Computed values

* Cs3Rh6Pb2Bi4 (I4/mmm): DFT (r2SCAN) heat of formation -0.3 eV/atom
* LuAlC (Cmcm): r²SCAN+rVV10 heat of formation -0.6 eV/atom
* rock salt zirconium monosulfide: r²SCAN+rVV10 heat of formation -1.6 eV/atom
* Rb4Te (R-3m): rev-vdW-DF2 heat of formation -0.5 eV/atom
* Sr3Hg8Tl3Te2 (R-3m): r²SCAN+rVV10 heat of formation -0.6 eV/atom
* CaAuIn (F-43m): DFT (PBE) heat of formation -0.6 eV/atom
* ordered Mg0.75Zn0.25Te (I-42m): DFT (r2SCAN) heat of formation -0.9 eV/atom
* BiI2Cl (Immm): r²SCAN+rVV10 heat of formation -0.7 eV/atom
* B2 VRu (Pm-3m): DFT (PBE) heat of formation -0.2 eV/atom
* Zn2H4C(CO3)(OH)2 (Cmm2): DFT (r2SCAN) heat of formation -1.0 eV/atom
* ThBe2C2 (P-3m1): HSE06+D3 heat of formation -0.1 eV/atom
* Li4MoO5 (Cc): r²SCAN+rVV10 heat of formation -2.3 eV/atom
* KOCN (Pbcm): DFT (r2SCAN) heat of formation -1.1 eV/atom
* Li2PtF (R-3m): DFT (r2SCAN) heat of formation -1.9 eV/atom
* CuGaI4 (Pban): vdW-DF-cx heat of formation -0.4 eV/atom
* CaTiO3 (R3c): DFT (r2SCAN) heat of formation -3.4 eV/atom; vs experiment: CaTiO3 (Pnma): formation enthalpy -397.4 kcal/mol
* Li3Sc3Ge2As (P-62m): DFT (PBEsol) heat of formation -0.8 eV/atom
* KAu5 (P6/mmm): r²SCAN+rVV10 heat of formation -0.2 eV/atom
* double perovskite strontium magnesium tungstate (I4/m): hybrid DFT (HSE06) heat of formation -2.8 eV/atom
* LiMg4Sb3 (P-31m): r²SCAN+rVV10 heat of formation -0.5 eV/atom
* LiBiTe2 (P4mm): DFT (r2SCAN) heat of formation -0.5 eV/atom
* La2RhIn (Fm-3m): r²SCAN+rVV10 heat of formation -0.5 eV/atom
* Tc3BeAlSi4 (Imm2): DFT (r2SCAN) heat of formation -0.6 eV/atom
* BaCuBiSb (I4/mmm): DFT (r2SCAN) heat of formation -0.6 eV/atom
* ordered NbSe1.5S1.5 (Pm): rev-vdW-DF2 heat of formation -0.8 eV/atom
* Y2CuSi3 (P6/mmm): DFT (r2SCAN) heat of formation -0.8 eV/atom
* Sr2(PF6)2ClF (C2): DFT (r2SCAN) heat of formation -3.2 eV/atom
* Th2Sn2N2S3 (R-3m): hybrid DFT (HSE06) heat of formation -1.3 eV/atom
* Li6CaPb2O6 (R-3): DFT (r2SCAN) heat of formation -1.8 eV/atom
* CaTiB4 (P6/mmm): DFT (PBE) heat of formation -0.6 eV/atom
* Rb4HgP2 (R-3m): r²SCAN+rVV10 heat of formation -0.5 eV/atom
* Sn3Se2I2 (R-3m): optB86b-vdW heat of formation -0.5 eV/atom